DFT results

ferroelectric Pca2_1 ZrO2(001) film sandwiched between Ti-terminated TiN(111) electrodes under short-circuit conditions, 8 cation planes thick, rock-salt TiN strained to fit the film, abrupt single-domain model, polarization counted from cubic fluorite, with 1/2 O removed and 1/2 F added for each outermost cation at its top interface, polarized away from the top interface, planes counted from the interface that the polarization points away from
functional: r2SCAN+rVV10
remark: not checked against measurements
DOS(EF) of cation plane 7: 0.11 per eV per cation
DOS(EF) of cation plane 8: 0.36 per eV per cation

zero-bias (short-circuit) wurtzite GaN(0001) capacitor with two SrO-terminated SrVO3(001) contacts, 8 cation planes thick, cubic perovskite SrVO3 strained to fit the film, abrupt single-domain model, planes counted from the interface that the polarization points away from
functional: r2SCAN+rVV10
remark: not checked against measurements; an electrode reconstructed
DOS(EF) of cation plane 7: 0.043 per eV per cation
DOS(EF) of cation plane 8: 0.31 per eV per cation